r²SCAN run on UAsS [I4/mmm], neutral As vacancy, 30-atom cell finished: density of states within about 0.4 eV of the Fermi energy = 0.800 states/eV per atom, spin polarisation of the electronic states near the Fermi level = 79.61 %, largest local spin magnetic moment μ_spin = 2.372 μB